DFT results

When Ag on the In site in bixbyite diindium trioxide (charge -1, spin 1/2, on the In site with 6 O at a mean 2.19 Å, about C2 symmetry, nucleus: In with 6 O at 2.09 to 2.22 Å, 3.43 Å from the atom with the most spin, mean of 2 alike) is calculated with r2SCAN on HSE06 geometries, the quadrupole coupling eQVzz/h of ¹¹⁵In is 142 MHz and the net spin on the atom (in its Voronoi cell) is -0.001 electrons.